Simulation summary

formula  space group  system  functional  remark  work function Φ [eV]
IrNiO4  P2/c  (001) surface, 10.0 Å film  DFT-PBEsol  doubtful  6.0
Ti3WIr2 intermetallic  -  slab model of the (110) surface, slab thickness ca. 9 Å, Miller indices {110} in the underlying cubic lattice, Co substitution at the outermost Ir positions  HSE03  -  4.4
iridium monoboride  -  slab model of the (11-20) surface, approx. thickness 14 Å, Rh instead of the outermost Ir  vdW-DF2  -  5.4
Y6SiTe3S2 (010) surface  C2/m  12.2 Å thick film  DFT (r2SCAN)  -  2.7
VFeGa intermetallic  -  slab model of the (110) surface, approx. thickness 10 Å, Zn instead of the outermost Ga  DFT-PBEsol  -  4.8
PtSn2 intermetallic  P21/c  (010) face, 6.6 Å thick film  r²SCAN+SOC  -  4.3
MgHfBi intermetallic  P4/nmm  (100) face, 8.7 Å thick film  r²SCAN+SOC  -  3.9
scandium zirconium nitride (Sc2Zr2N3)  -  slab model of the (001) surface, approximately 11 Å thick, indexed in the ordered unit cell, with Hf on the outermost Zr sites  hybrid DFT (HSE06)  -  3.6
chromium diphosphide (100) surface  C2/m  17.6 Å thick film  DFT (LDA)  -  4.9
NbW8  I4/mmm  (100) surface, 19.0 Å film  r²SCAN+SOC  -  4.4
YTi2Al4 intermetallic  I4/mmm  (100) face, 6.8 Å thick film  rMS-RPBEl  -  4.3
Ti5WMn4 intermetallic  P4/mmm  (110) face, 8.4 Å thick film  DFT (r2SCAN)  doubtful  4.4